Calculated properties

formula	symmetry	method	computed band gap [eV]
WMoC	Pca21	vdW-DF2	0.0
hexagonal Cu6CoNi	P-6m2	LDA (VWN)	0.0